First-principles data

Calculations on GePb2 (P-3m1) with DFT-LDA yield a density of states within about 0.4 eV of the Fermi level of 0.545 states/eV per atom.
Calculations on triclinic CaO₅SrW (P1) with hybrid DFT (HSE06) yield a formation energy of -2.72 eV per atom.
With PBEsol+SOC, we obtain for Pd3Co2In2 (C2/m) (remark: doubtful: the average over energy may be far from the value at the Fermi level itself, and can even change the other way) a density of states within about 0.2 eV of the Fermi level of 0.880 states/eV per atom.
Calculations on monoclinic SSb₂SeTe (C2/m) (under biaxial strain of -3% in the (100) plane, other dimensions fixed) with vdW-DF2 (remark: doubtful: so small a gap may close between the k-points) yield a calculated band gap of 0.04 eV.
With hybrid DFT (HSE06), we obtain for Pb3Zn2S5 (I4/mmm) a density of 6.513 g/cm³, a mean distance to the nearest neighbour of 2.520 Å, a lattice constant a of 4.129 Å, a lattice constant c of 27.30 Å and a mean distance from the Zn site to its 6 nearest neighbours of 2.731 Å.
Calculations on orthorhombic tantalum digermanide (Pnma) (+1% strain applied along the [100] axis) with DFT (PBEsol) yield a density of states within about 0.4 eV of the Fermi level of 0.463 states/eV per atom, an energy relative to the unstrained cell of 0.981 meV/atom and a uniaxial stress, positive in tension of 2.133 GPa.
Calculations on In4SSeTe4 (Cm) with HSE06+D3(BJ) (remark: doubtful: it includes the strain energy of another functional's geometry) yield a formation energy of -0.42 eV per atom.
With SCAN+rVV10, we obtain for rhombohedral Al₃BN₆Sc₂ (R3) (remark: doubtful: it includes the strain energy of another functional's geometry) a formation energy of -1.57 eV per atom.